Simulation summary

We ran HSE06 on LaPSe (Pnma, #62) and found that its calculated direct band gap is 1.25 eV and its calculated band gap in the presence of spin-orbit coupling is 0.94 eV.
We ran r2SCAN on Mn$_{2}$RuSi (F-43m, #216) and found that its mean Bader atomic volume of manganese is 10.5 Å³, its mean Bader atomic volume of ruthenium is 16.7 Å³ and its mean Bader atomic volume of silicon is 13.0 Å³.
When CuScSnSe$_{2}$S (Cmcm, #63) is calculated with r2SCAN, the dE_g/dP is -41.5 meV/GPa, the calculated volumetric deformation potential of the energy gap is 2.69 eV, the calculated rate of change of the minimum vertical gap with the natural logarithm of volume is 2.50 eV and the B is 64.7 GPa.
When Nb$_{3}$RuPt$_{2}$ (Pmma, #51) is calculated with r2SCAN, the minimum niobium–ruthenium bond distance d$_{min}$ is 2.68 Å and the minimum niobium–platinum bond distance d$_{min}$ is 2.81 Å.